Sn₂AgAuCo (P3m1, No. 156), AFM, alternating (0001) planes by DFT (PBEsol) -> lattice constant a 4.350 Å, lattice constant c 5.664 Å, density 10.75 g/cm³, mean distance to the nearest neighbour 2.666 Å
arsenious sulfide (As₂S₃) (P2₁/m, No. 11), at the lattice parameters of Sb₂S₃ by r²SCANh -> calculated smallest direct gap 1.094 eV, median energy of the optical transitions 2.468 eV; vs experimental value: unstrained As2S3 (phase not stated): smallest direct gap 2.9 eV (single crystal, 10 K, strong direct-transition edge, optical absorption)